LaIrPO [P4/nmm, #129]
functional: r2SCAN meta-GGA
bandgap calculated with spin–orbit coupling (SOC): 0.00 eV

Ca2Pt2InSn3 [Cm, #8]
functional: r2SCAN meta-GGA
bandgap calculated with spin–orbit coupling (SOC): 0.00 eV

AgPuTiS4 [Imma]
functional: r2SCAN meta-GGA
bandgap calculated with spin–orbit coupling (SOC): 0.00 eV

Na4AuTl [Fmmm, #69]
functional: r2SCAN meta-GGA
bandgap calculated with spin–orbit coupling (SOC): 0.00 eV

Y4Mg3Ir2 [P2/m, #10]
functional: r2SCAN meta-GGA
bandgap calculated with spin–orbit coupling (SOC): 0.00 eV

Ti3Ni3Pt2 [Pmmm, #47]
functional: r2SCAN meta-GGA
bandgap calculated with spin–orbit coupling (SOC): 0.00 eV

La3Mg3AuTl2 [P-62m, #189]
functional: r2SCAN meta-GGA
bandgap calculated with spin–orbit coupling (SOC): 0.00 eV

Ag4AuSe2 [Cc, #9]
functional: r2SCAN meta-GGA
bandgap calculated with spin–orbit coupling (SOC): 0.00 eV

YAu4In [P4/mmm, #123]
functional: r2SCAN meta-GGA
bandgap calculated with spin–orbit coupling (SOC): 0.00 eV

V2Ru3Pt [I41/amd]
functional: r2SCAN meta-GGA
bandgap calculated with spin–orbit coupling (SOC): 0.00 eV

Y3Rh9Sn3P2 [P-62m, #189]
functional: HSE06 hybrid DFT
bandgap calculated with spin–orbit coupling (SOC): 0.00 eV

PdIrSbO6 [P-31c, #163]
functional: r2SCAN meta-GGA
bandgap calculated with spin–orbit coupling (SOC): 0.00 eV

Y3Pt4 [R-3, #148]
functional: r2SCAN meta-GGA
bandgap calculated with spin–orbit coupling (SOC): 0.00 eV

Sc2TiPtN [P4/mmm, #123]
functional: r2SCAN meta-GGA
bandgap calculated with spin–orbit coupling (SOC): 0.00 eV

YHf2Pd9 [P4/mmm]
functional: r2SCAN meta-GGA
bandgap calculated with spin–orbit coupling (SOC): 0.00 eV

MnCu15Au4 [P4/mmm, #123]
functional: r2SCAN meta-GGA
bandgap calculated with spin–orbit coupling (SOC): 0.00 eV

Bi2AsS [R-3m, #166]
functional: r2SCAN+rVV10
bandgap calculated with spin–orbit coupling (SOC): 0.00 eV

La2MgNi3Sn4 [P-4m2]
functional: r2SCAN meta-GGA
bandgap calculated with spin–orbit coupling (SOC): 0.00 eV

HfFe4P2 [P4_2/mnm, #136]
functional: r2SCAN meta-GGA
bandgap calculated with spin–orbit coupling (SOC): 0.00 eV

GdSiI [P-3m1]
functional: r2SCAN+rVV10
bandgap calculated with spin–orbit coupling (SOC): 0.00 eV

Y4HfPd15 [P4/mmm]
functional: r2SCAN meta-GGA
bandgap calculated with spin–orbit coupling (SOC): 0.00 eV

Co5NiPt2 [Pbam, #55]
functional: r2SCAN meta-GGA
bandgap calculated with spin–orbit coupling (SOC): 0.00 eV

Ta3C2 [R-3c, #167]
functional: r2SCAN meta-GGA
bandgap calculated with spin–orbit coupling (SOC): 0.00 eV

Ba3RhAu2 [Pnma, #62]
functional: r2SCAN meta-GGA
bandgap calculated with spin–orbit coupling (SOC): 0.00 eV

PdTeS [P3m1]
functional: HSE06 hybrid DFT
bandgap calculated with spin–orbit coupling (SOC): 0.00 eV

LiMg2Ir [Fm-3m, #225]
functional: r2SCAN meta-GGA
bandgap calculated with spin–orbit coupling (SOC): 0.00 eV

Ca4Ti3SnSi4O20 [P-1]
functional: HSE06 hybrid DFT
bandgap calculated with spin–orbit coupling (SOC): 4.95 eV

Ba2RuAuN [P4/mmm, #123]
functional: r2SCAN+rVV10
bandgap calculated with spin–orbit coupling (SOC): 0.00 eV

Ca2Ir2Ga3Al [Cm]
functional: r2SCAN meta-GGA
bandgap calculated with spin–orbit coupling (SOC): 0.00 eV

Pd5Au6Sn [Immm, #71]
functional: r2SCAN meta-GGA
bandgap calculated with spin–orbit coupling (SOC): 0.00 eV

Hf2Ir3Al9 [Cmcm, #63]
functional: r2SCAN meta-GGA
bandgap calculated with spin–orbit coupling (SOC): 0.00 eV

Pd6ZnSb2 [P-62m, #189]
functional: r2SCAN meta-GGA
bandgap calculated with spin–orbit coupling (SOC): 0.00 eV